DFT results

crystal & symmetry & system & theory & calculated direct gap E$_{g}$,dir [eV] & experimental value \\
\hline
Ga$_{6}$PN$_{5}$ & P31m, no. 157 & under biaxial strain of +1.5% in the (0001) plane & r2SCAN meta-GGA & 1.683 & - \\
AlGa$_{2}$PAs$_{2}$ & Imm2, no. 44 & - & GGA-PBEsol & 1.279 & - \\
cubic perovskite cesium magnesium fluoride & - & under biaxial strain of +2.4% in the (001) plane & HSE06@PBE & 8.898 & - \\
Mg$_{3}$CdZn$_{2}$O$_{6}$ & P3m1, no. 156 & at a pressure of 5 GPa & mBJ & 3.298 & - \\
SrPbZr$_{2}$O$_{6}$ & Pmm2, no. 25 & using the BaPbZr$_{2}$O$_{6}$ cell parameters & GGA-PBE & 3.246 & - \\
4H-silicon carbide & P6$_{3}$mc, no. 186 & - & HSE06@PBE & 4.415 & SiC (cubic, F-43m): smallest direct gap = 6.0 eV (300 K) \\
RbAgAu$_{6}$S$_{4}$ & Cm, no. 8 & -2% uniaxial deformation along [010] & DFT-LDA & 0.984 & - \\
K$_{5}$AgS$_{3}$ & P$\bar{6}$2m, no. 189 & - & PBE+D4 & 1.229 & - \\